Computed values

SevenNet-0 (machine-learned potential) run on trigonal cadmium tin antimonide (CdSnSb2) (P3m1), +1% uniaxial strain along [0001] finished: energy relative to the unstrained cell = 0.344 meV/atom, uniaxial stress, positive in tension = 0.306 GPa
PBE run on orthorhombic Ni6Sr3P2As4 (Immm) finished: lattice constant a = 4.061 Å, lattice constant b = 10.53 Å, lattice constant c = 12.29 Å
SevenNet-0 (machine-learned potential) run on tetragonal TaIrCo2 intermetallic (P4/mmm) finished: bulk modulus = 227 GPa
LDA run on trigonal magnesium cadmium mercury telluride (MgCdHgTe3) (P3m1) finished: lowest optical phonon at the zone centre (negative if imaginary) = 18.78 cm⁻¹
PBE run on monoclinic AlGaN2O8 (C2), +1.6% biaxial strain in the (001) plane finished: energy relative to the unstrained cell = 0.915 meV/atom, mean in-plane stress, positive in tension = 1.222 GPa
PBE run on hexagonal SrKCO3F (P-6m2) finished: electron effective mass = 0.61 m_e
PBE run on B2 TiCu (Pm-3m) finished: bulk modulus = 128 GPa
RPBE run on orthorhombic InAlAsBi (Pmm2), -3% biaxial strain in the (100) plane finished: volume = 30.7 Å³/atom
LDA run on orthorhombic ScGeSbTe4 (Cmme), +1.6% biaxial strain in the (001) plane finished: volume = 29.7 Å³/atom
rev-vdW-DF2 run on trigonal vanadium disulfide (VS2) (P-3m1) finished: volume = 16.8 Å³/atom
PBE run on simple cubic Bi (Pm-3m) finished: lattice constant a = 3.274 Å, density = 9.887 g/cm³, mean distance to the nearest neighbour = 3.274 Å, shortest distance from Bi to its first shell of neighbours = 3.274 Å, longest distance from Bi to its first shell of neighbours = 3.274 Å [measured: Bi (phase not stated): density = 9.8 g/cm³ (solid phase)]
PBE run on hexagonal Pd4SiGe (P-6m2) (remark: doubtful: it includes the strain energy of another functional's geometry) finished: formation energy = -0.43 eV/atom
CHGNet 0.3.0+D3(BJ) (machine-learned potential) run on trigonal SnSSe (P3m1), +1.2% biaxial strain in the (0001) plane finished: volume = 23.6 Å³/atom
optB88-vdW run on tetragonal strontium ruthenium niobium oxide (Sr2RuNbO6) (I4/m), -3% biaxial strain in the (001) plane finished: magnetic moment = 0.10 μB/atom
PET-OMat-S (machine-learned potential) run on trigonal Al3PNSb (P3m1) finished: bulk modulus = 72 GPa
MACE-MPA-0 (machine-learned potential) run on tetragonal hafnium chromium nitride (Hf4CrN5) (I4/m), -3% biaxial strain in the (001) plane finished: volume = 10.8 Å³/atom
PBEsol run on trigonal zinc silicon nitride (ZnSiN2) (P3m1) (remark: without LO-TO splitting) finished: highest zone-center phonon = 999 cm-1
PBE+U run on Sr2FeB6O12 (P-1) finished: volume = 11.3 Å³/atom
SevenNet-l3i5 (machine-learned potential) run on tetragonal SrH2GeO4 (I-42d) finished: formation energy = -1.84 eV/atom
PBEsol run on Pb2HfZrO6 (P4/mmm) finished: volume = 14.0 Å³/atom
PBEsol run on Ti2VTa2C5 (R-3m) finished: density of states within about 0.2 eV of the Fermi level = 0.342 states/eV per atom
PBE run on monoclinic cadmium hafnate (CdHfO3) (Cm) finished: lattice constant a = 13.88 Å, lattice constant b = 3.305 Å, lattice constant c = 5.621 Å, density = 8.727 g/cm³, mean distance to the nearest neighbour = 2.112 Å, β of the conventional cell = 90.26 °
PBE run on MgHf2O5 (Cmcm), -0.5% biaxial strain in the (010) plane finished: calculated band gap = 4.97 eV
revPBE run on chromium(II) iodide (CrI2), 2D sheet finished: ionization potential = 4.72 eV